* ordered Ge2.5Si1.5C3 (Cm), aluminum substituting for germanium (Al(Ge)) (site 5 of 5), 1 in 20: GFN1-xTB (tight binding) electronic density of states near the Fermi level (within about 0.4 eV) 0.038 states/eV per atom